Computed values

HSE06 predicts that C_Si near the nitrided SiO2/4H-SiC(11-20) interface (0.9 Å into the 4H-SiC from interface 1, at a site bonded to 1 C + 2 N + 1 O) (remark: one site in one model) has a net spin polarization N↑ − N↓ in charge state -1 of 1 μB, a distance from the C atom to its nearest bonded neighbor, O, in the -1 charge state of 1.385 Å, an IAO-based partial atomic charge on C at total charge -1 of 0.27 e and a maximum Hirshfeld spin moment on a single atom (C), charge state -1 of 0.53 μB.
HSE06 gives a Ge vacancy near the interface of HfO2 on Ge(001) (3.2 Å into the Ge from interface 1, the upper (001) face of Ge against HfO2, at a site bonded to 4 Ge) (remark: one site in one model) a net spin polarization N↑ − N↓ in charge state +4 of 0.00 μB and a smallest Ge-Ge interatomic distance across the vacant site (charge state +4) of 3.59 Å.
HSE06+D3(BJ) gives an S vacancy with added F near the interface of amorphous HfO2 on monolayer MoS2 (1.5 Å into the monolayer MoS2 from interface 1) (remark: one site in one model) a net spin polarization N↑ − N↓ in charge state -2 of 1 μB, a distance from the F atom to its nearest bonded neighbor, Mo, in the -2 charge state of 2.094 Å, an IAO-based partial atomic charge on F at total charge -2 of -0.56 e and a maximum Hirshfeld spin moment on a single atom (Mo), charge state -2 of 0.69 μB.
rev-vdW-DF2 on r2SCAN+rVV10 geometries gives one P atom on a free-standing trigonal-prismatic (1H) MoS2 monolayer with one upper-plane S atom exchanged for O (where it ends up when dropped from above) (remark: bonds of the sheet break open) a net spin magnetisation of 1 μB.
r2SCAN gives one extra Ag atom in amorphous SiC:H containing 42% H (0 charge state, average over supercells) (remark: the glass is a bond-switching model) a M_tot (initial state of migration) of 1 μB, a nearest-neighbor distance of Ag in the initial state of migration of 2.00 Å and a host strain energy at the start of the migration path of 0.39 eV.
HSE06 gives an O vacancy decorated with 2 H atoms in the interfacial region of orthorhombic Hf0.5Zr0.5O2(100) on amorphous Al2O3 (0.7 angstroms inside the Al2O3 (amorphous) from interface 1) (remark: one site in one model; the passivant doesn't stay bonded at the defect) a net spin polarization N↑ − N↓ in charge state +4 of 0.00 μB.
HSE06 gives O_i point defect near the interface of a-HfO2 on a-In2O3 (0.0 Å into amorphous HfO2 from interface 1, bonded to 1 Hf + 2 O at charge +2 and to 2 Hf + 1 In at charge -2) (remark: one site in one model) a net spin polarization N↑ − N↓ in charge state -2 of 0.00 μB, a distance from the O atom to its nearest bonded neighbor, Hf, in the -2 charge state of 2.037 Å and an IAO-based partial atomic charge on O at total charge -2 of -0.77 e.
HSE06 gives a vacant O site near the interface of the HfO2/SiO2 stack on the (110) face of Si (in a-SiO2, 1.2 Å from the Si(110)/SiO2 interface (top Si face, interface 1), site bonded to 2 Si) (remark: one site in one model) a net spin polarization N↑ − N↓ in charge state +2 of 0.00 μB and a smallest Si-Si interatomic distance across the vacant site (charge state +2) of 4.57 Å.
HSE06 predicts that Sb_S defect in a free-standing GaS monolayer (remark: such sites, shapes and spins missed their lab check) has an overall spin moment when the charge is +1 of 0.0 μB, a nearest-neighbor Sb–Ga distance in charge state +1 of 2.47 Å, a Bader partial charge on the Sb atom, cell charge +1 of -0.47 e, an overall spin moment when the charge is 0 of 1 μB, a nearest-neighbor Sb–Ga distance in charge state 0 of 2.57 Å and a Bader partial charge on the Sb atom, cell charge 0 of -0.24 e.
rev-vdW-DF2 on r2SCAN+rVV10 geometries gives one Br atom on free-standing monolayer h-BN with a four-atom hole (one N and its three neighbours) whose 6 rim atoms each carry one H (where it lands) a net spin magnetisation of 1 μB.
HSE06 gives W on Hf's site near the interface of monoclinic HfO2(001) on amorphous SiO2 (interface 2, 1.1 Å deep in monoclinic HfO2, 7 bonds to O) (remark: one site in one model) a net spin polarization N↑ − N↓ in charge state -2 of 2 μB, a distance from the W atom to its nearest bonded neighbor, O, in the -2 charge state of 1.871 Å, an IAO-based partial atomic charge on W at total charge -2 of 1.38 e and a maximum Hirshfeld spin moment on a single atom (W), charge state -2 of 1.50 μB.
HSE06 predicts that O-site N with added H close to the a-HfO2/a-InGa3Zn2O8 interface (0.6 angstroms inside the InGa3Zn2O8 (amorphous) from interface 1) (remark: one site in one model; the passivant doesn't stay bonded at the defect) has a net spin polarization N↑ − N↓ in charge state +6 of 0.00 μB.